PBEsol gives a neutral vacant C site in titanium carbide (R3̄m) (under +3% of biaxial strain in the (111) plane, 32-atom cell) a mean radial displacement of the defect's first coordination shell (positive outward) of 0.094 Å and a maximum displacement of a host atom from its unrelaxed position of 0.095 Å.